Calculated properties

HSE06 gives tetragonal RhLaSi (space group P4/nmm) (remark: doubtful: it relaxed to a cell whose proportions differ from the given one's by over 8%) an atomic volume of 22.0 A^3/atom.
SevenNet-l3i5 (machine-learned potential) predicts that Ag2CoSnS4 (space group I-42m) has an atomic volume of 23.0 A^3/atom.
PBEsol predicts that tetragonal In$_6$Ir (space group P4/mmm) ((001) in-plane biaxial strain of -3%) has an atomic volume of 23.1 A^3/atom.
PBEsol gives Ag2Cd2In2TeSe5 (space group P1) an atomic volume of 28.5 A^3/atom.
MACE-MPA-0 (machine-learned potential) predicts that orthorhombic Ir$_3$Mn$_3$Mo$_3$Si$_2$Ge (space group Imm2) has an atomic volume of 13.7 A^3/atom.
r²SCAN+D3(BJ) predicts that SrIn5Pd2 (space group Immm) has an atomic volume of 23.2 A^3/atom.
vdW-DF2 gives orthorhombic Hf$_3$NbC$_4$ (space group Pmmm) an atomic volume of 12.8 A^3/atom.
rev-vdW-DF2 gives cubic IrNaCs$_2$Cl$_6$ (space group Fm$\bar{3}$m) (-0.8% axial strain in the [110] direction) an atomic volume of 27.3 A^3/atom.